Simulation summary

Crystal; Space group; Case; Method; Strain energy [meV atom⁻¹]; Mean biaxial stress (tension positive) [GPa]
rhombohedral yttrium oxide Y₂O₃; R3̄c; -1.6% (112̄0) biaxial strain; PBE; 5.462; -3.594